Computed values

formula & symmetry & system & theory & remark & result \\
\hline
Ba$_3$Ge$_2$N$_2$ & P2$_1$/m & r2SCAN structure, axes b < a < c & r2SCAN + Boltzmann transport with a constant mean free path & this method missed its lab check; without dispersion, so weakly bound layers or chains may lie too far apart; so anisotropic that a polycrystal's value can lie far from the mean; numerically unsure, as it hardly conducts in one direction & apparent carrier concentration from the magnitude of the mean Hall coefficient at 295 K 0.989 ×10²² cm⁻³ \\
wurtzite Al$_{0.75}$Sc$_{0.25}$N doped with 4.17% Y on the cation sites & - & stress-free, one quasi-random Al34Sc12Y2N48 cell & r2SCAN+rVV10 & - & mean Bader charge on Al atoms 2.49 e; mean Bader charge on Sc atoms 1.88 e; mean Bader charge on Y atoms 1.97 e; mean Bader charge on N atoms -2.32 e \\
4H-carborundum & - & substitutional indium on the carbon site, 4H polytype, hexagonal (h) C site, charge +1, 2 unpaired electrons & r2SCAN & - & smallest eigenvalue of the on-site force-constant matrix of In 16.7 eV/Å²; middle eigenvalue of the on-site force-constant matrix of In 16.7 eV/Å²; on-site force constant of In along the stiffest direction 24.4 eV/Å² \\
diamond cubic elemental silicon & Fd-3m & oxygen substitutional, charge 0, C2v symmetry & PBEsol at r2SCAN's lattice & - & ⟨d(O–Si)⟩ (defect O, 2 neighbors, 64-site cell, 1 k-point) 1.709 Å \\